We ran DFT (r2SCAN) on BaAg3In2 (space group P6/mmm) and found that its DOS at E_F is 0.57 per eV per atom.

We ran DFT (r2SCAN) on Ti5CoSb2 (space group I4/mcm, no. 140) and found that its DOS at E_F is 0.94 per eV per atom.

We ran DFT (r2SCAN) on Mn2Pd8S (space group Immm) and found that its DOS at E_F is 0.36 per eV per atom.

We ran DFT (r2SCAN) on MgZrZnAl (space group Pmmm, no. 47) and found that its DOS at E_F is 0.35 per eV per atom.